Q: What does r2SCAN give for a (112) slab of Ba3SiO5 [#140] (top layer half a layer of Ba, then O)?
A: The direction-averaged surface stress (tensile positive) is 0.0 N/m.

Q: What does r2SCAN give for a (001) slab of Rh2B [#62] (top layer Rh, then RhB)?
A: The direction-averaged surface stress (tensile positive) is 3.0 N/m.

Q: What does r2SCAN give for a (110) slab of BaCu3InS4 [#40] (top layer 3 S, then CuS)?
A: The direction-averaged surface stress (tensile positive) is 1.0 N/m.

Q: What does r2SCAN give for the (100) surface of YHfRu2 [P4/mmm] (ending in half a plane of Ru over YHf)?
A: The direction-averaged surface stress (tensile positive) is 0.8 N/m.

Task: estimate the r2SCAN result for a (110) slab of β-V3S (top layer V, then 2 V).
Answer: direction-averaged surface stress (tensile positive) -0.7 N/m

Q: What does r2SCAN give for a (110) slab of Th3In5 [#63] (top layer In, then Th)?
A: The direction-averaged surface stress (tensile positive) is 0.5 N/m.

Q: What does r2SCAN give for a (0001) slab of Zr5Sn3Se [#193] (top layer half a layer of Zr2Se, then Zr3Sn3)?
A: The direction-averaged surface stress (tensile positive) is 0.9 N/m.

Task: estimate the r2SCAN result for a (010) slab of La2ZnIrO6 [#14] (top layer half a layer of O, then half a layer of O, La, O, ZnIr, O, La, 2 O, 2 O and La).
Answer: direction-averaged surface stress (tensile positive) 0.3 N/m

Task: estimate the r2SCAN result for the (111) surface of Co3CuN [Pm-3m] (ending in half a plane of N over Co3Cu).
Answer: direction-averaged surface stress (tensile positive) 1.9 N/m

Task: estimate the r²SCAN+U result for a (01-12) slab of triple perovskite Ba3CoNb2O9 (top layer half a layer of O, then BaNbO).
Answer: direction-averaged surface stress (tensile positive) 0.8 N/m

Task: estimate the r²SCAN+rVV10 result for the (100) surface of rock-salt ScBi [Fm-3m] (ending in ScBi over ScBi).
Answer: direction-averaged surface stress (tensile positive) 1.3 N/m

Q: What does r2SCAN give for a (100) slab of Ni8Ir [#139] (top layer 3 Ni, then Ni2Ir)?
A: The direction-averaged surface stress (tensile positive) is 1.6 N/m.

Task: estimate the r2SCAN result for the (10-10) surface of D019 WIr3 [P63/mmc] (ending in 2 Ir over WIr).
Answer: direction-averaged surface stress (tensile positive) 3.3 N/m

Task: estimate the r2SCAN result for a (10-10) slab of YPtIn [#189] (top layer Y, then Pt).
Answer: direction-averaged surface stress (tensile positive) 1.0 N/m

Q: What does r2SCAN give for a (100) slab of Mn3Au11 [#12] (top layer 2 Au, then 2 Au and MnAu)?
A: The direction-averaged surface stress (tensile positive) is 1.1 N/m.

Q: What does r2SCAN give for the (100) surface of YbAu [Pnma] (ending in Au over Yb)?
A: The direction-averaged surface stress (tensile positive) is 0.6 N/m.

Task: estimate the r2SCAN result for a (100) slab of inverse Heusler Fe2CoSi (top layer half a layer of FeSi, then FeCo).
Answer: direction-averaged surface stress (tensile positive) 3.2 N/m

Task: estimate the r²SCAN+rVV10 result for a (11-3) slab of KHgSbS3 [#15] (top layer half a layer of K, then S).
Answer: direction-averaged surface stress (tensile positive) 0.2 N/m

Task: estimate the r2SCAN result for the (001) surface of Ti6Mo2Zn [C2/m] (ending in half a plane of Zn over Ti).
Answer: direction-averaged surface stress (tensile positive) 1.2 N/m

Task: estimate the r2SCAN result for a (20-1) slab of Bi2WO6 [#12] (top layer 2 O, then O).
Answer: direction-averaged surface stress (tensile positive) -0.3 N/m

Task: estimate the r2SCAN result for a (001) slab of stannite Cu2CoSnSe4 (top layer half a layer of Cu, then 2 Se).
Answer: direction-averaged surface stress (tensile positive) 0.0 N/m

Task: estimate the r²SCAN+rVV10 result for the (10-1) surface of Pb3SI3Br [P21/m] (ending in I (out of PbIBr) over PbBr (out of PbIBr) and Pb).
Answer: direction-averaged surface stress (tensile positive) 0.0 N/m

Q: What does r2SCAN give for a (103) slab of Ca3PdAg2 [#123] (top layer Ca3PdAg2, then Ca3PdAg2)?
A: The direction-averaged surface stress (tensile positive) is 0.5 N/m.

Q: What does r2SCAN give for a (101) slab of MgCo2B2 [#139] (top layer half a layer of Mg, then Co)?
A: The direction-averaged surface stress (tensile positive) is 2.8 N/m.